{"formula": "interstitial H near the interface of amorphous Al2O3 on bixbyite In2O3(001)", "case": "1.3 Å into the bixbyite In2O3 from interface 2, bonded to 1 O at charge +1, bonded to 1 In at charge -1", "xc": "HISS", "remark": "one site in one model; one charge is only metastable; its depth differs with its charge; the same calculation in HSE06 missed its lab check", "+1/-1 transition level above the VBM of bixbyite In2O3 [eV]": 4.52}